Calculated properties

Crystal	Symmetry	System	Method	Remark	Strain normal to the plane (at 5.7% shear strain) [%]	Strain normal to the plane (at 6.1% shear strain) [%]	Strain normal to the plane (at 7% shear strain) [%]	Strain normal to the plane (at 8.8% shear strain) [%]	Strain normal to the plane (at 10.5% shear strain) [%]	Strain normal to the plane (at 11.3% shear strain) [%]
germanium monotelluride (GeTe)	R3m, no. 160	polar rhombohedral structure, shear along [-1101] on (11-20), other stresses fully relaxed	DFT (r2SCAN)	the structure may change to another form before the highest stress	6.0	6.0	6.7	7.8	9.4	10.3